First-principles data

PBEsol run on TiPt4 (space group Imma), (001) surface, 14.0 Å film finished: theoretical band gap = 0.00 eV
HSE06 run on (10-10) Ca2Pd4InSn surface (space group P-3m1), t_film = 3.9 Å finished: theoretical band gap = 0.00 eV
PBEsol run on (010) MoPt5 surface (space group Cmmm), t_film = 17.7 Å finished: theoretical band gap = 0.00 eV
mBEEF run on Hf2ZrN (space group C2/m) finished: theoretical band gap = 0.00 eV
HSEsol run on ordered InGaTe1.5S1.5 (space group Cm) finished: theoretical band gap = 0.88 eV
HSE06+D3 run on ordered W0.5Mo0.5S0.5Se1.5 (space group P2_1/m), two-dimensional (2D) nanosheet, 1 ML finished: theoretical band gap = 2.17 eV
HSE06 run on (110) Rh5CuAl4 surface (space group P4/mmm), t_film = 4.2 Å finished: theoretical band gap = 0.00 eV
r2SCAN+D4 run on (10-11) Ag2Cu2In surface (space group R-3m), t_film = 10.0 Å finished: theoretical band gap = 0.00 eV
N12-SX run on Al2BAs3 (space group I-4m2) finished: theoretical band gap = 1.57 eV
r2SCAN+rVV10 run on WFePt2 (space group P4/mmm) finished: theoretical band gap = 0.00 eV
PBEsol+DMFT run on CoPd, thin film exposing the (0001) face, thickness ≈ 8 Å, indexed as {111} in the underlying cubic cell, Ag substituted for the outermost Pd finished: theoretical band gap = 0.00 eV
HSE06 run on Ru5Ni (space group R32) finished: theoretical band gap = 0.00 eV
HSE12+SOC run on (100) CuHg2BS4 surface (space group I-4), t_film = 10.9 Å finished: theoretical band gap = 1.59 eV
HSE06 run on Na2ThF6 (space group P-31m) finished: theoretical band gap = 8.94 eV
HSE12s+SOC run on LuPtP (space group P-6m2) finished: theoretical band gap = 0.00 eV
r²SCAN run on (110) Hf3Au5 surface (space group P4/mmm), t_film = 7.4 Å finished: theoretical band gap = 0.00 eV
PBEsol run on (110) L21 HfPd2Sn surface, t_film = 9.2 Å finished: theoretical band gap = 0.00 eV
PBEsol run on ZrIrAs (space group Imm2) finished: theoretical band gap = 0.00 eV
HISS run on In4P3As (space group P3m1), (11-20) surface, 6.3 Å film finished: theoretical band gap = 2.04 eV
AM05 run on Ba2Sn2S3O3 (space group Fmmm) finished: theoretical band gap = 0.00 eV
r²SCAN run on Sr8Ca (space group I4/mmm) finished: theoretical band gap = 0.00 eV
r²SCAN run on MgHf4Zn5 (space group P4/mmm), (110) surface, 4.6 Å film finished: theoretical band gap = 0.00 eV
PBEsol run on BeZn3S4 (space group P-43m) finished: theoretical band gap = 2.77 eV
HISS run on (100) TiIrCoGe surface (space group I-4m2), t_film = 3.8 Å finished: theoretical band gap = 0.00 eV
HSEsol run on (10-11) Ag4In surface (space group R-3m), t_film = 5.1 Å finished: theoretical band gap = 0.00 eV
HLE16 run on RbNa2P (space group Pmmn) finished: theoretical band gap = 1.30 eV
SG4 run on Mg2NbPd3 (space group P4/mmm), (110) surface, 4.1 Å film finished: theoretical band gap = 0.00 eV
HISS run on Cu2CrSe4 (space group I-42m), sheet, 2 layers finished: theoretical band gap = 1.23 eV
HISS run on Ba2Pt6GeAs (space group R-3m), (11-20) surface, 10.0 Å film finished: theoretical band gap = 0.00 eV
PBEsol run on ordered In0.5Ga0.5P0.25Sb0.75 (space group P3m1) finished: theoretical band gap = 0.00 eV
PBEsol run on Fe2IrRh3Pt3 (space group Cm) (remark: not the ground state) finished: theoretical band gap = 0.00 eV
r²SCAN run on In2S2Se (space group C2/c) finished: theoretical band gap = 0.50 eV